DFT results

We ran HISS on the (1 1 0) facet of CuRh4 (#87) (12.6 Å slab) (remark: doubtful: it includes the strain energy of another functional's geometry) and found that its γ_surf is 2.56 J m-2.
We ran DD-PBE0 on C incorporated on the N sublattice (C_N) (3-fold site) in BaN3Cl (#11) (1 out of 18) and found that its calculated energy separation between the highest filled and lowest empty states is 3.496 eV, its total spin moment ms of the cell is 1 μ_B and its maximum site-projected spin moment is 0.298 μ_B.
When CoMo4Ta5 (#123) is calculated with HSE06, the calculated electronic band gap is 0.00 eV.
When Hg2Au3AgO8 (#2) is calculated with r²SCAN, the average volume per atom is 13.2 Å³/atom.